DFT results

compound, space group, case, theory, remark, result
surface reaction cyclo[CCCH2CH2CH(O)CCHCH2](a) → CCHCH2CCCH2CH2CHO(a) on the Ir(211) facet, -, -, optB88-vdW//rev-vdW-DF2, not checked against measurements, reaction energy (each species adsorbed separately) -0.64 eV
SiFCl2Br⁺ → Cl⁺ + SiFClBr in the gas phase, -, -, ωB97M-V//ωB97X-D3(BJ), not checked against measurements, dissociation energy at 0 K 6.79 eV
elementary step COOH* + * → CO* + OH* on Rh(111), -, -, harmonic transition-state theory on RPBE//rev-vdW-DF2, -, "log10 of the forward rate constant in s⁻¹ (200 °C) 8.8; log10 of the forward rate constant in s⁻¹ (300 °C) 9.6; log10 of the forward rate constant in s⁻¹ (400 °C) 10.2; log10 of the backward rate constant in s⁻¹ (300 °C, per site at unit coverages) 5.6"
hydrogen interstitial defect in amorphous In-Ga-Zn oxide of metal composition In:Ga:Zn = 1:2:1, -, "simulation cell of 171 atoms, sample ID 1", HISS, "a learned potential made the glass; the activation energy is too high, to judge by measurements", long-range migration barrier from the deepest site (charge +1) 1.41 eV
gas-phase dissociative ionization e⁻ + WF6(NHMe2) → WF6⁺ + HNMe2 + 2 e⁻, -, -, PBE0-D3(BJ)//ωB97X-D3(BJ), not checked against measurements, thermochemical threshold energy at 0 K 14.32 eV
the reaction CH2CH(O)CHCH* → CH2CHO* + C2H2* on Mo(110), -, -, rev-vdW-DF2, not checked against measurements, reaction energy (each species adsorbed separately) -1.05 eV
ScF3(s), Pm-3m, etch reaction ScF3(s) + pyridine(g) → ScF3(py)(g) (py = pyridine), RPBE//r²SCAN+rVV10, only r2SCAN+rVV10 has a lab check's verdict, overall reaction energy per atom removed 1.23 eV
amorphous SiO2 surface with an OH density of 4.1 nm⁻², -, "reaction [C6H4N3]* + Ru(tmm)(CO)3 → [C6H4N3]Ru(tmm)(CO)2* + CO (Ru(tmm)(CO)3 = tricarbonyl(trimethylenemethane)ruthenium) at a full inhibitor layer of benzotriazole (bound by benzotriazole + OH* → C6H4N3* + H2O; 2.1 per nm²), less one molecule per cell,, 1.45 nm² surface unit cell", r²SCAN+rVV10, an unconfirmed saddle; one patch of a glass that a learned potential made; the reference layer relaxed to a lower form; the slab has a lower form, reacting Ru-N distance at the transition state 2.85 Å; reacting Ru-C distance at the transition state 2.82 Å
YAl3N4, Cm, "tungsten substitutional on yttrium, ordered alloy, under the most favorable growth conditions for the defect, Δμ_W = 0 eV and Δμ_Y = -2.83 eV relative to the elemental phases", r²SCAN with HSE06 band edges, the host itself is unstable; the chemical potentials are unsure; not checked against measurements, formation energy with Fermi level at valence band top (charge +2) -4.49 eV; formation energy with Fermi level at valence band top (charge +1) -2.20 eV; formation energy with Fermi level at valence band top (charge 0) 0.79 eV; formation energy with Fermi level at valence band top (charge -1) 4.74 eV; formation energy with Fermi level at valence band top (charge -2) 8.63 eV; formation energy with Fermi level in mid gap -0.78 eV
wurtzite GaN, P63mc, "Re on Ga's site, in its lowest form at each charge", HSE06 hybrid DFT, not checked against measurements, "relaxation volume (charge +1, Fermi level at the valence band top) 4.2 Å³; relaxation volume (charge +1, Fermi level at the conduction band bottom) 10.3 Å³; slope of the formation energy with tensile biaxial strain in the (001) plane (charge +1, Fermi level at the valence band top) -139 meV/%; slope of the formation energy with tensile strain under uniaxial stress along [100] (charge +1, Fermi level at the valence band top, minimum over orientations) -56 meV/%; slope of the formation energy with tensile strain under uniaxial stress along [100] (charge +1, Fermi level at the valence band top, maximum over orientations) -43 meV/%"
bare Ru(0001) surface, -, "band of the C-H stretch of CH2 bonded to C and three Ru (the lower in wavenumber of 2 such; one mode per cell) at the reacting site before the step Et* + H* → C2H6 (earlier: C2H6 dissociates at a bond to H), 1.0 nm² supercell", r²SCAN+rVV10, not checked against measurements, "infrared intensity (per cell, field normal to the surface) 4.0 km/mol"
neutral Ag atom interacting with a neutral Sb atom in vacuum, -, "lowest electronic state found, positive when Sb carries the partial positive charge", scalar-relativistic r²SCAN, -, dipole moment (2.4 Å apart) -2.10 D
W-site Sn in amorphous WN, -, averaged over the different sites, r2SCAN meta-GGA, a learned potential made the glass, Bader charge of Sn 1.17 e; Bader volume of Sn 14.9 Å³; magnetic moment of Sn 0.0 μB; distance from Sn to its nearest atom 2.15 Å
"Ge(100)-(2×1) with each dimer carrying OH on one atom and H on the other, OH always on the same side of the row", -, "reaction O-H* + Hf(NEtMe)4 → O-Hf(NEtMe)3* + HNEtMe (first ligand exchange), surface cell area 1.28 nm²", HSE06-D3(BJ)//r²SCAN+rVV10, r2SCAN+rVV10 missed its lab check on barriers; no saddle was found; the barrier from the intact adsorbed state is unknown, "overall barrier (largest rise from any state to a later one, desorption included) 0.56 eV"
gas-phase reaction TaF4(OEt) → TaF3(OEt) + F, -, -, a collision-limit estimate on ωB97M-V//PBE0-D3(BJ), not checked against measurements, log10 of an upper bound on the high-pressure rate constant in s⁻¹ (200 °C) -46.9; log10 of an upper bound on the high-pressure rate constant in s⁻¹ (300 °C) -35.7; log10 of an upper bound on the high-pressure rate constant in s⁻¹ (400 °C) -27.8
amorphous indium gallium zinc oxide with an atomic ratio of In:Ga:Zn = 3:1:2, -, "Ga atom (bonded to 4 O; 3.87 Å from the defect) at interstitial H (charge +1; as a hydroxyl; nearest metals Zn at 2.3 Å, Zn at 2.3 Å, In at 2.6 Å, In at 2.9 Å and In at 3.0 Å)", r2SCAN meta-GGA, such values missed their lab check; a learned potential made the glass, quadrupole coupling C_Q of ⁷¹Ga -15.6 MHz; field-gradient asymmetry η 0.70
OH-terminated amorphous InGaZnO4 (6.9 OH nm⁻²), -, "O atom (bonded to 2 O) of intact adsorbed O3, 0.86 nm⁻² coverage", PBEsol ΔSCF on r²SCAN+rVV10 geometries, "its lab check passed, but had no case like this; one small patch, and a learned potential made the glass; the surface is metastable, as it has a lower form; a bond of the surface opens; less sure, as electrons probably drifted into a level that the hole pulls down", "core-level O 1s binding energy (from the vacuum level of the adsorbate-free surface, calibrated to one measured line) 539.70 eV; core-level O 1s binding-energy shift (relative to the substrate's own line) 5.06 eV"
substitutional Ta at the Al site of the Σ5 (310)[001] symmetric tilt grain boundary in CsCl-type NiAl, -, one solute per 0.78 nm² of boundary area, r2SCAN meta-GGA, not checked against measurements, segregation energy from a substitutional site in bulk NiAl (negative if bound) (most stable site) -0.52 eV
interstitial H2 molecule in a-InGaO with In:Ga = 1:5, -, "average over void-adjacent sites, EF = EC, referenced to gas-phase H2", DD-PBE0, a learned potential made the glass; not checked against measurements, "formation energy (charge 0, where H2 stays whole) 0.25 eV"
amorphous HfO2 surface with an OH density of 6.7 nm⁻², -, "reaction Hf(NMe2)4 → HfC8H24N4(H)* (in which the surface's O-H bond parts, with what it took from the surface in brackets; Hf(NMe2)4 = tetrakis(dimethylamido)hafnium) at a full inhibitor layer of (diethylamino)trimethylsilane (bound by SiMe3(NEt2) + H* → SiC3H9* + C4H11N; 2.5 per nm²), less one molecule per cell,, cell footprint 1.19 nm², gas pressure set to 10 Pa", transition-state theory on r²SCAN+rVV10, "not checked against measurements; a product has no bond to the surface, and might desorb; one patch of a glass that a learned potential made; the product can fall back, so it assumes a further step that takes 1 s; with estimated vibrations", "log10 of the net rate per site in s⁻¹, ignoring competing reactions (150 °C) -12.4; log10 of the net rate per site in s⁻¹, ignoring competing reactions (250 °C) -14.0; log10 of the net rate per site in s⁻¹, ignoring competing reactions (350 °C) -15.1"
"reaction [Ga(OH)3–OSi(OH)3]⁻(aq) + HF(aq) (Ga–O cleavage, Ga silicate cluster model)", -, "3 additional explicit water molecules, 1 M etchant, pathway in which the metal first binds the incoming group", PBE0-D3(BJ)/SMD//B3LYP-D4, "this method missed its lab check; the change with temperature is unreliable; the metal has fewer neighbors than in many solids, so may react far more easily than its film; the metal may hold too few waters; ωB97M-V's barriers on metals are below measured ones; forms with a further bridge, which can be much lower, were left out", "log10 of the Eyring rate per bond in s⁻¹ (80 °C, 1 mol/L of etchant) 4.3"
amorphous Ga2O3, -, "O atom (bonded to 3 Ga at 1.83 to 2.04 Å), defect-free, quenched sample 3", r²SCAN with semicore states, such values missed their lab check; a learned potential made the glass, quadrupole coupling C_Q of ¹⁷O 5.97 MHz
the Σ17 (410)[001] symmetric tilt grain boundary in fcc Al, -, -, r2SCAN meta-GGA, this method missed its lab check, grain boundary energy 0.667 J/m²; excess volume per area 0.39 Å
h-BN, -, "rhenium substitutional on boron, atoms exchanged with reservoirs of the pure elements", rev-vdW-DF2 with HSE06 band edges, not converged with the cell's size; not checked against measurements, formation energy with Fermi level in mid gap 8.16 eV; most stable charge with Fermi level in mid gap 0.00 e